At the DFT-HSE06 level, ordered Mg$_2$Si$_{0.5}$Ge$_{0.5}$ in R$\bar{3}$m shows a computed VBM–CBM gap of 0.53 eV.